Simulation summary

isolated neutral V–Nb diatomic system, lowest-lying state found, measured from the free-atom dissociation limit / scalar-relativistic r²SCAN (remark: not checked against measurements) / potential energy of interaction with the atoms 0.25 Å apart 9756.7 eV / potential energy of interaction with the atoms 0.3 Å apart 6491.7 eV / potential energy of interaction with the atoms 0.35 Å apart 4348.8 eV / potential energy of interaction with the atoms 0.4 Å apart 3009.2 eV / potential energy of interaction with the atoms 0.45 Å apart 2160.2 eV / potential energy of interaction with the atoms 0.5 Å apart 1586.7 eV
the gas-phase dissociative ionization e⁻ + NHSiMe3 → SiMe3⁺ + NH + 2 e⁻, parent molecule: trimethylsilylaminyl radical / r²SCAN-D4//ωB97X-D3(BJ) (remark: not checked against measurements) / thermochemical onset at 0 K 10.13 eV
Si$_2$H$_6$/m-HfO$_2$($\bar{1}$11), hydroxylated (terminal OH: 2.3 nm⁻², bridging OH: 2.3 nm⁻², H$_2$O: 2.3 nm⁻²), associative (non-dissociative) adsorption at 0.76 nm⁻² / r²SCAN+rVV10 / adsorption-induced change in vacuum level, ΔE$_{vac}$ -0.13 eV
CaTiO$_3$ (perovskite, 8 f.u.) with Mg-for-Ti substitution (×1) and O vacancy (×1), stress-free P1 cell, most stable ordering found, pseudocubic frame with a ≤ b ≤ c / LDA (remark: not checked against measurements; the cell is polar, so this may be a frozen ferroelectric's response; includes local shifts around the defects) / P$_{ionic}$ from formal oxidation states 5.4 μC/cm2
gas-phase dissociative electron attachment e⁻ + Ir(C5Me5)(C2H4) → Ir(C2H4) + C5Me5⁻ / ωB97M-V//ωB97X-D3(BJ) (remark: not checked against measurements) / thermochemical onset at 0 K 2.77 eV
vapor-phase elimination of atomic Cl from GeCl$_3$(O$_2$CH) to give GeCl$_2$(O$_2$CH) / B2GP-PLYP-D3(BJ)//ωB97X-D3(BJ) (remark: not checked against measurements) / BDE at 0 K 3.77 eV
O vacancy in the near-interface region of crystalline monoclinic HfO$_2$(001) on amorphous SiO$_2$, at a depth of 4.6 Å in amorphous SiO$_2$ from interface 2, 2-fold coordinated by Si / HISS (remark: one site in one model; not converged with the cell's size; the same calculation in HSE06 missed its lab check) / U_eff (q = +1) -1.00 eV
a single Cu adatom on monolayer 1T-PtSe2 / PBEsol (remark: the same calculation in r2SCAN+rVV10 missed its lab check on barriers) / adatom migration barrier for hopping in the most favourable direction 0.159 eV
aqueous-phase Si–N bond scission via acidic hydrolysis with H$_3$O⁺ at the Si(NH$_2$)$_2$-NH site of a Si(NH$_2$)$_2$NH(SiH$_2$NH)$_2$ ring cluster representing silicon nitride, associative pathway, 3 additional explicit waters, etchant concentration 1 mol/L / ωB97M-V/SMD//B3LYP-D4 (remark: this method missed its lab check; probably overstates the barrier, as another protonated group would leave first; another path, with a much lower barrier, may be taken instead; ωB97M-V's Si-N barriers are far below those from measured etch rates) / ΔG‡ component at 25 °C from the electronic energy in vacuum 99.4 kJ mol⁻¹ / continuum solvation contribution to ΔG‡ at 25 °C -33.3 kJ mol⁻¹ / ΔZPE‡ at 25 °C -3.6 kJ mol⁻¹ / thermal enthalpy contribution to the Gibbs free energy of activation at 25 °C -4.0 kJ mol⁻¹ / −TΔS contribution to ΔG‡ at 25 °C 10.3 kJ mol⁻¹
Si, point defect Y$_{\mathrm{i}}$, charge +1, spin 1, about C3v symmetry, nucleus: Si with 4 Si at 2.35 to 2.36 Å, 5.97 Å from the atom with the most spin, mean of 6 alike / HSE06 (remark: the ground state is unsure; the isotropic part lacks core polarization) / ²⁹Si principal hyperfine coupling constant (smallest in magnitude) -5.77 MHz / ²⁹Si principal hyperfine coupling constant (intermediate in magnitude) -5.84 MHz / silicon-29 hyperfine interaction along the principal axis of strongest coupling -6.67 MHz
the gas-phase dissociative electron attachment e⁻ + Rh(OAc)2 → Rh(OAc) + OAc⁻ / PBE0-D3(BJ)//ωB97X-D3(BJ) (remark: not checked against measurements) / thermochemical onset at 0 K 0.90 eV
gas-phase ion-pair formation e⁻ + MoCl4(NEtMe) → MoCl3(NEtMe)⁺ + Cl⁻ + e⁻ / ωB97M-V//ωB97X-D3(BJ) (remark: not checked against measurements) / thermochemical onset at 0 K 6.21 eV
single Ag_Al defect 1.1 Å beneath the Al-terminated Al$_3$Ti(110) surface / rev-vdW-DF2 (remark: this method missed its lab check on pure metals) / substitution energy of Ag for Al relative to bulk Ag and bulk Al 0.96 eV / energy of the impurity at this site relative to the same kind of site 4.0 Å deep (negative means more stable here) -0.45 eV
ZrC (space group Fm$\bar{3}$m), point defect H$_{\mathrm{i}}$, ground-state configuration, H adjacent to 1 C / r2SCAN / Bader charge on H -0.27 e / volume of the H atom's Bader basin 3.1 Å^3
isolated neutral P–Mo diatomic system, head-on impact, CM-frame energies, lowest electronic state obtained / scalar-relativistic PBE0 (remark: not checked against measurements) / distance of closest approach r$_0$ at E = 1000 eV 0.529 Å / distance of closest approach r$_0$ at E = 3000 eV 0.358 Å
hydrogenated amorphous silicon carbon nitride (SiCN:H) with 21 at.% H (model composition Si$_{46}$N$_{32}$C$_{26}$H$_{28}$), reaction Si-C + NH3 → Si-NH2 + H-C of one molecule with one Si-C bond, attack at Si bearing 1 H and 3 C, at one 1.96 Å bond selected for a low-energy TS, leaving C attached to 4 Si with its other bonds at 87°, 99° and 117° to this one / r²SCAN+rVV10 (remark: barely checked against measurements; the glass is a bond-switching model; other bonds change too; this glass's gap and easiest reactions may be those of defects; probably about 0.2 eV too low, to judge by coupled cluster on molecules; the highest of 2 saddles) / E(TS) − E(free molecule) − E(empty glass) 0.27 eV / activation energy relative to the molecule's lowest-energy state next to the bond 0.60 eV
aqueous etch step in which H2O, aided by ethylenediamine (en), breaks the Si-O bond of the SiO$_2$ model cluster Si(OH)$_3$-OSiH$_3$, 3 extra explicit H2O, [etchant] = 1 M, associative alternative to the lowest pathway found / r²SCAN-D4/SMD//B3LYP-D4 (remark: this method missed its lab check) / Gibbs energy of activation at 25 °C taken as the largest increase from the reactants or any preceding minimum 53.6 kJ mol⁻¹
antipolar Pbca phase of HfO$_2$ with 75% Zr substitution on the cation sublattice, unstressed, disorder represented by a single Zr$_{24}$Hf$_8$O$_{64}$ quasirandom cell / LDA / pseudocubic short-axis length 4.977 Å / intermediate pseudo-cubic cell parameter 5.023 Å / longest pseudocubic lattice parameter 5.202 Å
reaction Al(CH$_3$)$_2$I* → Al(CH$_3$)I* + CH$_3$* on Al-terminated γ-TiAl(110) / RPBE//rev-vdW-DF2 (remark: a reactant or product has no intact minimum) / apparent activation energy relative to the gas-phase reactant -0.52 eV
AlN, Mg$_{\mathrm{Al}}$-Vac$_{\mathrm{Al}}$ complex, most stable geometry for each charge state / r2SCAN (remark: the spin is unsure; not checked against measurements) / relaxation volume ΔV$_{rel}$ of the -1 charge state, Fermi energy at the valence band edge 8.6 Å^3 / Ω$_{rel}$ for q = -1 with E$_F$ at the conduction-band minimum 1.8 Å^3 / dΔE_f/dε for (001) in-plane biaxial strain (positive in tension), q = -1, ε$_F$ = 0 at the VBM -294 meV/% / rate of change of the formation energy with uniaxial-stress tensile strain along [100], q = -1, Fermi energy at the valence band edge, lowest value over orientations -108 meV/% / upper limit over orientations of the formation energy vs. tensile strain slope, uniaxial stress along [100], charge -1, Fermi energy at the valence band edge -103 meV/%
a-InGaO (In:Ga = 1:2), O atom (bonded to 1 In and 2 Ga; 3.96 Å from the defect) at an O vacancy holding one H (charge -1; as H on metal; the missing O was bonded to 4 In; nearest metals In at 2.0 Å, In at 2.1 Å, In at 2.2 Å, In at 2.8 Å and Ga at 3.3 Å) / r2SCAN (remark: such values missed their lab check; a learned potential made the glass; metals trap two of the electrons, and in HSE06 such forms are almost never as stable as charge +1) / C_Q (e²qQ/h) of ¹⁷O 5.91 MHz / electric field gradient asymmetry parameter 0.49
cobalt cluster containing 4 atoms, supported on copper(100), energetically preferred 3D or upright adsorption geometry / r²SCAN+rVV10 / smallest Co-Co separation within the cluster 2.28 Å / shortest interatomic distance to Cu in the surface 2.37 Å / overall charge state of the cluster from Bader charge analysis 0.37 e / μ$_{spin}$(cluster), Hirshfeld 8.2 Bohr magnetons / E$_{adh}$ (vs. isolated cluster at its as-adsorbed geometry, positive if bound) 7.59 eV
Ru(0001)-p(2×2)-O (θ = 1/4, hcp sites), surface Ru atom (bonded to 2 H and 9 Ru; 1.2 Å below the adsorbate-free surface's top heavy atom) beside the adsorbed product of the step H2 → H* + H* (H2 dissociates at a bond to H), adsorbed at a surface density of 0.99 × 10¹⁴ per cm² / r²SCAN ΔSCF on r²SCAN+rVV10 geometries (remark: the product may have lower forms) / Ru 3d5/2 XPS peak position on a Fermi-referenced binding-energy scale calibrated with one measured line 279.55 eV / binding energy offset of the ruthenium 3d5/2 photoemission peak from the substrate's own peak -0.45 eV / Ru 3d5/2 CLS in the initial-state approximation, relative to the substrate peak -0.37 eV / final-state component of the Ru 3d5/2 CLS (referenced to the substrate line) -0.08 eV
ferroelectric Pca21 HfO$_2$ with the Y_Hf–V_O pair at a head-to-tail 90° (011) domain wall, a twin that exchanges b and c, by the operation (a,c,b), charge +1, defect at (0, 0, 0) and (0.25, -0.25, -0.25) of the non-polar parent's cell, 3-fold O site, one defect per 74 Å² of wall / HSE06 on r²SCAN+rVV10 geometries (remark: not checked against measurements; the periodic cell distorts the wall's potential step; the wall slides freely from some places; uncorrected for its images' field, which can attract the wall) / energy of attraction between the defect and the domain wall (negative if they repel) 0.657 eV